Calculated properties

| Crystal | Symmetry | System | Functional | Remark | Result |
|---|---|---|---|---|---|
| gas-phase addition of SiH₄ to MoO₂I₂ to form MoH(O)(SiH₃O)I₂ | - | - | CCSD(T)//ωB97X-D3(BJ) | not checked against measurements; its basis overbinds saddles with such heavy atoms, so the barrier is probably too low | activation enthalpy at 298 K (from separated reactants, singlet path) 86.6 kJ/mol |
| clean (0001) surface of ruthenium | - | (benzene)(1,3-cyclohexadiene)ruthenium adsorbed, simulation cell cross-section 1.01 nm² | transition-state theory on rev-vdW-DF2//r2SCAN+rVV10 | this method missed its lab check on desorption; crowded by its periodic images; the adsorbed molecule has a nearly broken bond | Arrhenius activation energy of molecular desorption (250 °C) 3.50 eV; log10 of the rate constant of molecular desorption in s⁻¹ (150 °C) -21.9; log10 of the rate constant of molecular desorption in s⁻¹ (250 °C) -13.9; log10 of the rate constant of molecular desorption in s⁻¹ (350 °C) -8.5; log10 of the rate constant of molecular desorption in s⁻¹ (450 °C) -4.7 |
| β-Si3N4(0001) with 6.0 NH2 and 6.0 NH per nm² | - | reaction N-MoF5* + NH3 → N-MoF4(NH2)* + HF (co-reactant's ligand exchange; following N-H* + MoF6 → N-MoF5* + HF; the grafted Mo is bonded to one N of the surface; one surface proton has also moved), 1.50 nm² cell | transition-state theory on r2SCAN+rVV10 | this method missed its lab check on barriers; the products lie above the transition state; the saddle may be that of another motion | log10 of the rate of crossing the barrier in s⁻¹ (from the gas at 1 Torr, per free site, 100 °C) -2.5; log10 of the rate of crossing the barrier in s⁻¹ (from the gas at 1 Torr, per free site, 200 °C) -1.9; log10 of the rate of crossing the barrier in s⁻¹ (from the gas at 1 Torr, per free site, 300 °C) -1.4; log10 of the rate of crossing the barrier in s⁻¹ (from the gas at 1 Torr, per free site, 400 °C) -1.1; log10 of the rate constant of crossing the barrier in s⁻¹ (from the adsorbed state, 100 °C) 1.3; log10 of the rate constant of crossing the barrier in s⁻¹ (from the adsorbed state, 200 °C) 3.2 |
| α-aluminium oxide | R-3c | Cr_Al center, N↑ − N↓ equivalent to 4 μB at q = -1 and 5 μB at q = -2 | HISS | such values missed their lab check | relaxation energy (charge -1, from the geometry of charge -2) 1.88 eV; Huang Rhys factor (charge -1, from the geometry of charge -2) 41; effective phonon energy (charge -1, along the -1/-2 configuration coordinate) 39 meV; relaxation energy (charge -2, from the geometry of charge -1) 1.88 eV; Huang Rhys factor (charge -2, from the geometry of charge -1) 51; effective phonon energy (charge -2, along the -1/-2 configuration coordinate) 32 meV |